RPBE run on F at the Σ5 (210)[001] symmetric tilt grain boundary in fcc Rh, one solute atom per 0.81 nm² (remark: the same calculation in r2SCAN missed its lab check) finished: segregation energy at the most stable site, relative to a substitutional site in bulk Rh (negative = favorable segregation) = -1.18 eV